First-principles data

TaGe in P6_3/mmc (at 4 GPa, starting from the NiAs-type structure) was studied in LDA (remark: doubtful: it includes the strain energy of another functional's geometry), where its enthalpy relative to the zinc blende structure equals -1480 meV/atom.